harmonic transition-state theory on RPBE//rev-vdW-DF2 gives the reaction CH2CH(O)CCH* → CHCCH(CH)O* + H* on Ir(100) a log10 of the forward rate constant in s⁻¹ at 200 °C of 9.2, a log10 of the forward rate constant in s⁻¹ at 300 °C of 9.9, a log10 of the forward rate constant in s⁻¹ at 400 °C of 10.4 and a log10 k_b (s⁻¹ per site, unit coverages) at 300 °C of 7.5.
harmonic transition-state theory on RPBE//rev-vdW-DF2 predicts that the surface reaction Hf(NH2)Br4_ads → Hf(NH)Br4_ads + H_ads on HfN(100), Hf/N termination has a log10 of the forward rate constant in s⁻¹ at 200 °C of -0.9, a log10 of the forward rate constant in s⁻¹ at 300 °C of 1.5, a log10 of the forward rate constant in s⁻¹ at 400 °C of 3.2 and a log10 k_b (s⁻¹ per site, unit coverages) at 300 °C of -3.4.
harmonic transition-state theory on RPBE//rev-vdW-DF2 predicts that the reaction cyclo[CCHCHCHCHCH]* → cyclo[CCCHCHCHCH]* + H* on Si/Ti-terminated C54-TiSi2(131) (axes a < b < c) has a log10 of the forward rate constant in s⁻¹ at 200 °C of 3.9, a log10 of the forward rate constant in s⁻¹ at 300 °C of 5.5, a log10 of the forward rate constant in s⁻¹ at 400 °C of 6.7 and a log10 k_b (s⁻¹ per site, unit coverages) at 300 °C of 7.4.
harmonic transition-state theory on r2SCAN+rVV10//rev-vdW-DF2 gives CH3CCHCCH(a) → CH2CCHCCH(a) + H(a) on the Al-terminated (100) face of NiAl (remark: the same calculation in rev-vdW-DF2 missed its lab check on barriers) a log10 of the forward rate constant in s⁻¹ at 200 °C of 4.8, a log10 of the forward rate constant in s⁻¹ at 300 °C of 6.2, a log10 of the forward rate constant in s⁻¹ at 400 °C of 7.2 and a log10 k_b (s⁻¹ per site, unit coverages) at 300 °C of 4.2.